Simulation summary

Formula & Space group & Functional & Remark & Density of states within about 0.2 eV of the Fermi level [states/eV per atom] & Mean Fermi velocity [10⁵ m/s] & Spin polarisation near the Fermi level [%] & Largest spin moment on one atom [μB] & Shear modulus (Hill average) [GPa] & Young's modulus (Hill average) [GPa] \\
\hline
MnSe & P6$_3$/mmc, #194 & LDA & not the ground state & 0.953 & 2.622 & -44.68 & 2.733 & 37.05 & 90.98 \\